First-principles data

DFT-LDA run on AbA/BaB/AcA/CaC-stacked 4-layer WS2, stacking listed bottom to top, anions in uppercase (remark: not checked against measurements; the LDA lacks long-range dispersion) finished: interlayer binding energy E_b per interface = 12.49 meV/Å²